DFT results

crystal & system & functional & remark & ¹⁷O NMR quadrupolar coupling parameter C_Q [MHz] & ηQ \\
\hline
amorphous InGaZnO4 (cooled at 270 K/ps) & O atom (bonded to 1 In and 2 Ga; 3.02 Å from the defect) at interstitial H (charge +1; as a hydroxyl; nearest metals Zn at 2.6 Å, Ga at 2.7 Å, In at 2.7 Å, Zn at 2.7 Å and Zn at 2.8 Å) & r2SCAN & such values missed their lab check; a learned potential made the glass & 4.37 & 0.10 \\